formula & case & functional & remark & result \\
\hline
interstitial H in amorphous In-Ga-Zn oxide (In:Ga:Zn = 1:1:2) & mean over samples & DD-PBE0 + transition-state theory with r²SCAN prefactors & a learned potential made the glass; the activation energy is too high, to judge by measurements & effective activation energy of defect diffusion, charge state +1, 100 to 400 °C 1.21 eV \\
H interstitial in an amorphous Ga-Zn mixed oxide (Ga:Zn = 2:1 by moles of metal) & average of all samples & HSE06 (relaxed in HSE06) + transition-state theory with r²SCAN prefactors & a learned potential made the glass; the activation energy is too high, to judge by measurements & effective activation energy of defect diffusion, charge state +1, 100 to 400 °C 1.21 eV \\
low-density amorphous InGaZnO4 (mass density 4.75 g/cm³) containing an H_i defect & N = 168 atoms, sample 3 & HSE06 + transition-state theory with r²SCAN prefactors & a learned potential made the glass; the activation energy is too high, to judge by measurements & effective activation energy of defect diffusion, charge state +1, 100 to 400 °C 1.63 eV; log10 of the diffusion pre-exponential factor D0 in cm²/s, charge state +1, 100 to 400 °C -1.4 \\
O vacancy in amorphous In–Zn–O with a cation ratio In:Zn of 2:1 & average of all samples & HSE06 + transition-state theory with r²SCAN prefactors & a learned potential made the glass; not checked against measurements & effective activation energy of defect diffusion, charge state +2, 100 to 400 °C 1.13 eV \\
an O vacancy in amorphous In-Ga-Zn oxide (In:Ga:Zn = 1:3:2) & 168-atom sample no. 8 & HSE06 + transition-state theory with r²SCAN prefactors & a learned potential made the glass; not checked against measurements & effective activation energy of defect diffusion, charge state +2, 100 to 400 °C 1.56 eV; log10 of the diffusion pre-exponential factor D0 in cm²/s, charge state +2, 100 to 400 °C -1.2 \\
O vacancy in amorphous In–Zn–O with a cation ratio In:Zn of 5:1 & N = 174 atoms, sample 7 & HISS + transition-state theory with r²SCAN prefactors & a learned potential made the glass; not checked against measurements; the highest saddle's energy is only estimated; corrected for the glass's own relaxation & effective activation energy of defect diffusion, charge state +2, 100 to 400 °C 0.91 eV; log10 of the diffusion pre-exponential factor D0 in cm²/s, charge state +2, 100 to 400 °C -1.2 \\
a-In-Ga-Zn-O (In:Ga:Zn = 1:1:4) containing an H_i defect & N = 156 atoms, sample 4 & HISS + transition-state theory with r²SCAN prefactors & a learned potential made the glass; the activation energy is too high, to judge by measurements & effective activation energy of defect diffusion, charge state +1, 100 to 400 °C 1.28 eV; log10 of the diffusion pre-exponential factor D0 in cm²/s, charge state +1, 100 to 400 °C -0.8 \\
interstitial H in amorphous In-Ga oxide (In:Ga = 1:2) & 180-atom sample no. 7 & HSE06 + transition-state theory with r²SCAN prefactors & a learned potential made the glass; the activation energy is too high, to judge by measurements & effective activation energy of defect diffusion, charge state +1, 100 to 400 °C 1.26 eV; log10 of the diffusion pre-exponential factor D0 in cm²/s, charge state +1, 100 to 400 °C -1.9 \\
O vacancy in amorphous Ga–Zn–O with a cation ratio Ga:Zn of 5:1 & N = 174 atoms, sample 1 & HSE06 + transition-state theory with r²SCAN prefactors & a learned potential made the glass; not checked against measurements; corrected for the glass's own relaxation; a lower path may be missing & effective activation energy of defect diffusion, charge state +2, 100 to 400 °C 1.93 eV; log10 of the diffusion pre-exponential factor D0 in cm²/s, charge state +2, 100 to 400 °C -1.6 \\
O-vacancy defect in a-In-Ga-Zn-O of metal composition In:Ga:Zn = 5:1:3 (atomic) & N = 168 atoms, sample 2 & HSE06 (relaxed in HSE06) + transition-state theory with r²SCAN prefactors & a learned potential made the glass; not checked against measurements; the highest saddle's energy is only estimated; corrected for the glass's own relaxation & effective activation energy of defect diffusion, charge state +2, 100 to 400 °C 1.17 eV; log10 of the diffusion pre-exponential factor D0 in cm²/s, charge state +2, 100 to 400 °C -2.1 \\
O-vacancy defect in a-In-Ga-Zn-O of metal composition In:Ga:Zn = 3:2:1 (atomic) & N = 174 atoms, sample 8 & r²SCAN + transition-state theory & a learned potential made the glass; not checked against measurements & effective activation energy of defect diffusion, charge state +2, 100 to 400 °C 1.27 eV; log10 of the diffusion pre-exponential factor D0 in cm²/s, charge state +2, 100 to 400 °C -1.8 \\
a-In-Ga-Zn-O (In:Ga:Zn = 2:1:2) containing an H_i defect & N = 161 atoms, sample 1 & HSE06 + transition-state theory with r²SCAN prefactors & a learned potential made the glass; the activation energy is too high, to judge by measurements & effective activation energy of defect diffusion, charge state +1, 100 to 400 °C 1.13 eV; log10 of the diffusion pre-exponential factor D0 in cm²/s, charge state +1, 100 to 400 °C -0.8 \\
O vacancy in amorphous In–Zn–O with a cation ratio In:Zn of 1:1 & N = 162 atoms, sample 4 & HSE06 (relaxed in HSE06) + transition-state theory with r²SCAN prefactors & a learned potential made the glass; not checked against measurements; the highest saddle's energy is only estimated & effective activation energy of defect diffusion, charge state +2, 100 to 400 °C 1.44 eV; log10 of the diffusion pre-exponential factor D0 in cm²/s, charge state +2, 100 to 400 °C -1.2 \\
an O vacancy in amorphous In-Ga-Zn oxide (In:Ga:Zn = 1:4:1) & 174-atom sample no. 1 & HISS + transition-state theory with r²SCAN prefactors & a learned potential made the glass; not checked against measurements; corrected for the glass's own relaxation; a lower path may be missing & effective activation energy of defect diffusion, charge state +2, 100 to 400 °C 2.39 eV; log10 of the diffusion pre-exponential factor D0 in cm²/s, charge state +2, 100 to 400 °C -3.2 \\
H interstitial in an amorphous Ga-Zn mixed oxide (Ga:Zn = 1:1 by moles of metal) & N = 162 atoms, sample 4 & HSE06 (relaxed in HSE06) + transition-state theory with r²SCAN prefactors & a learned potential made the glass; the activation energy is too high, to judge by measurements & effective activation energy of defect diffusion, charge state +1, 100 to 400 °C 1.20 eV; log10 of the diffusion pre-exponential factor D0 in cm²/s, charge state +1, 100 to 400 °C -1.5 \\
O-vacancy defect in a-In-Ga-Zn-O of metal composition In:Ga:Zn = 3:1:1 (atomic) & N = 168 atoms, sample 4 & HISS + transition-state theory with r²SCAN prefactors & a learned potential made the glass; not checked against measurements; the highest saddle's energy is only estimated & effective activation energy of defect diffusion, charge state +2, 100 to 400 °C 1.18 eV; log10 of the diffusion pre-exponential factor D0 in cm²/s, charge state +2, 100 to 400 °C -1.4 \\
O vacancy in amorphous In–Ga–O with a cation ratio In:Ga of 2:1 & N = 180 atoms, sample 1 & r²SCAN + transition-state theory & a learned potential made the glass; not checked against measurements & effective activation energy of defect diffusion, charge state +2, 100 to 400 °C 1.18 eV; log10 of the diffusion pre-exponential factor D0 in cm²/s, charge state +2, 100 to 400 °C -0.6 \\
O-vacancy defect in amorphous Ga2O3 & N = 180 atoms, sample 1 & HISS + transition-state theory with r²SCAN prefactors & a learned potential made the glass; not checked against measurements; the highest saddle's energy is only estimated & effective activation energy of defect diffusion, charge state +2, 100 to 400 °C 2.16 eV; log10 of the diffusion pre-exponential factor D0 in cm²/s, charge state +2, 100 to 400 °C -0.3 \\
an O vacancy in amorphous In-Ga-Zn oxide (In:Ga:Zn = 1:2:1) & 171-atom sample no. 7 & HSE06 (relaxed in HSE06) + transition-state theory with r²SCAN prefactors & a learned potential made the glass; not checked against measurements & effective activation energy of defect diffusion, charge state +2, 100 to 400 °C 1.78 eV; log10 of the diffusion pre-exponential factor D0 in cm²/s, charge state +2, 100 to 400 °C -1.8 \\
interstitial H in amorphous Ga-Zn oxide (Ga:Zn = 1:2) & mean over samples & HISS + transition-state theory with r²SCAN prefactors & a learned potential made the glass; the activation energy is too high, to judge by measurements & effective activation energy of defect diffusion, charge state +1, 100 to 400 °C 1.47 eV \\
O-vacancy defect in a-In-Ga-Zn-O of metal composition In:Ga:Zn = 10:1:1 (atomic) & N = 177 atoms, sample 2 & HSE06 (relaxed in HSE06) + transition-state theory with r²SCAN prefactors & a learned potential made the glass; not checked against measurements & effective activation energy of defect diffusion, charge state +2, 100 to 400 °C 1.37 eV; log10 of the diffusion pre-exponential factor D0 in cm²/s, charge state +2, 100 to 400 °C -1.7 \\
H interstitial in an amorphous In-Zn mixed oxide (In:Zn = 1:3 by moles of metal) & average of all samples & HSE06 (relaxed in HSE06) + transition-state theory with r²SCAN prefactors & a learned potential made the glass; the activation energy is too high, to judge by measurements & effective activation energy of defect diffusion, charge state +1, 100 to 400 °C 1.33 eV \\
interstitial H in amorphous In-Ga-Zn oxide (In:Ga:Zn = 2:2:1) & 168-atom sample no. 8 & HSE06 + transition-state theory with r²SCAN prefactors & a learned potential made the glass; the activation energy is too high, to judge by measurements & effective activation energy of defect diffusion, charge state +1, 100 to 400 °C 1.30 eV; log10 of the diffusion pre-exponential factor D0 in cm²/s, charge state +1, 100 to 400 °C -0.8 \\
an O vacancy in amorphous In-Ga-Zn oxide (In:Ga:Zn = 5:1:6) & 162-atom sample no. 5 & r²SCAN + transition-state theory & a learned potential made the glass; not checked against measurements & effective activation energy of defect diffusion, charge state +2, 100 to 400 °C 1.01 eV; log10 of the diffusion pre-exponential factor D0 in cm²/s, charge state +2, 100 to 400 °C -1.3 \\